Simulation summary

DFT (PBE) gives Pd<sub>4</sub>Ni<sub>3</sub>Ga<sub>7</sub> in R3 a volume of 14 Å³ per atom.